P-doped silica glass (PSG, atomic P/Si = 1/8, Si₃₂P₄O₇₄ supercell), reaction P=O + H2 → P(H)-OH of one molecule with one P=O bond, one reaction site chosen for a low transition state: 1.46 Å double bond, attacked P 4-fold coordinated by O, doubly bonded O coordinated to 1 P | PBE0-D3(BJ) on r2SCAN+rVV10 geometries (remark: the glass is a bond-switching model) | calculated band gap at Γ of the host cell before the molecule is added: 7.32 eV | calculated supercell band gap at Γ with the unreacted molecule nearby: 7.36 eV | calculated cell bandgap at the Γ point after the reaction: 7.32 eV
amorphous phase of La₂Si₂O₇, reaction Si-O + NH3 → Si-NH2 + H-O of one molecule with one Si-O bond, at a 1.61 Å scissile bond chosen as representative, where the attacked silicon has 4 O ligands and the leaving oxygen binds 1 Si and 2 La at 95° and 139° to the bond | r2SCAN+rVV10 (remark: a learned potential made the glass) | calculated band gap at Γ of the host cell before the molecule is added: 4.90 eV | calculated supercell band gap at Γ with the unreacted molecule nearby: 4.78 eV
non-crystalline SiBCN with 8 atom % H (represented by Si₂₈B₂₄N₅₄C₈H₁₀), reaction B-C + HBr → B-Br + H-C of one molecule with one B-C bond, at one representative 1.57 Å B–C bond, attacked B coordinated by 2 N and 1 C, leaving C by 2 B and 2 Si at 108°, 113° and 114° to that bond | r2SCAN+rVV10 (remark: the glass is a bond-switching model; this glass's gap and easiest reactions may be those of defects) | calculated band gap at Γ of the host cell before the molecule is added: 2.25 eV | calculated supercell band gap at Γ with the unreacted molecule nearby: 2.79 eV | calculated zone-center band gap of the transition-state supercell: 2.65 eV | calculated cell bandgap at the Γ point after the reaction: 2.71 eV
BPSG with an atomic ratio B:P:Si = 3:2:14 (modeled as Si₂₈B₆P₄O₇₅), reaction Si-O + HCl → Si-Cl + H-O of one molecule with one Si-O bond, for one representative 1.6 Å Si–O bond, attacked Si coordinated by 4 O, leaving O by 2 Si, Si–O–Si angle 138° | PBE0-D3(BJ) on r2SCAN+rVV10 geometries (remark: the glass is a bond-switching model; the attacked bond doesn't fully break) | calculated zone-center band gap of the transition-state supercell: 6.49 eV | calculated cell bandgap at the Γ point after the reaction: 6.74 eV